First-principles data

Task: estimate the MACE-MPA-0 (machine-learned potential) result for an Al dopant on a Co site (Al_Co) in WCo (space group P6_3/mmc, #194) (sublattice concentration 1/18).
Answer: substitution energy -0.53 eV

Task: estimate the HSE06 hybrid DFT result for the (10-10) surface of Sc3As2S (space group P-3m1) (16.3 Å film).
Answer: work function 3.93 eV

Task: estimate the r2SCAN+rVV10 result for Mg6Y3ScCo4 (space group Cm).
Answer: volume 20.7 Å³ per atom

Q: What does PBEsol+SOC give for CdVO3 (space group Pnma, #62)?
A: The largest spin moment on one atom is 0.953 μB and the largest orbital moment on one atom, in size is 0.026 μB.

Q: What does MACE-MPA-0 (machine-learned potential) give for the (010) facet of Fe5Ni (space group C2/m, #12) (3.6 Å thick film) (remark: not the ground state)?
A: The surface energy is 2.25 J/m².

Q: What does HSE06 hybrid DFT give for a neutral Pt vacancy (V_Pt) (next to 6 Ir and 6 Pt) in Ir4Pt5 (space group I4/mmm, #139) (27-atom simulation cell, Ir-rich chemical potentials) (remark: doubtful: it includes the strain energy of another functional's geometry)?
A: The formation energy is 1.08 eV.

Q: What does rVV10 give for a (110) film of Mg3La4Sc (about 11 Å thick, with Y for the outermost La)?
A: The calculated band gap is 0.00 eV.

Task: estimate the GGA-PBEsol result for RhCoNiAl (space group I-4m2, #119).
Answer: density of states within about 0.4 eV of the Fermi level 1.118 states/eV per atom, spin polarisation near the Fermi level -39.80 % and largest spin moment on one atom 1.265 μB

Task: estimate the PET-MAD-S 1.6 (machine-learned potential) result for a neutral P-on-Al antisite in In3AlP3Sb (space group Cm) (32-atom cell, from the pure elements).
Answer: formation energy 2.31 eV

Task: estimate the r2SCAN+rVV10 result for a Ti dopant on a Sc site (Ti_Sc) in Sc2In2GaN5 (space group Immm, #71) (sublattice concentration 1/6).
Answer: substitution energy 1.30 eV

Task: estimate the HSE06 hybrid DFT result for an Al dopant on a Zn site (Al_Zn) (next to 4 Te) in Zn5SSe2Te2 (space group I-4m2, #119) (sublattice concentration 1/15) (remark: doubtful: it includes the strain energy of another functional's geometry).
Answer: substitution energy 1.71 eV

Task: estimate the GGA-PBEsol result for the (10-10) facet of ZrFeSb (space group P6_3mc, #186) (11.2 Å thick film).
Answer: density of states within about 0.2 eV of the Fermi level 0.968 states/eV per atom, spin polarisation near the Fermi level -19.07 % and largest spin moment on one atom 2.472 μB

Task: estimate the PET-OMAD-S (machine-learned potential) result for Ba2NiSbO6 (space group Fm-3m, #225).
Answer: bulk modulus 143 GPa

Task: estimate the r2SCAN+D3(BJ)-ATM result for a neutral Zr vacancy (V_Zr) (3-fold site) in Zr3InN2 (space group P6_3/mmc, #194) (36-site supercell).
Answer: density of states within about 0.4 eV of the Fermi level 0.391 states/eV per atom

Q: What does r2SCAN meta-GGA give for a neutral O vacancy (V_O) (site 4 of 4) in MgTiNb2O8 (space group C2, #5) (24-site supercell)?
A: The calculated widest gap near the Fermi level is 2.401 eV and the calculated gap between filled and empty levels is 0.388 eV.

Q: What does SevenNet-0 (machine-learned potential) give for a neutral O interstitial defect (O_i) in Ta10Ga6C (space group P-31m, #162) (34-atom cell, chemical potentials of the pure elements)?
A: The formation energy is -3.30 eV.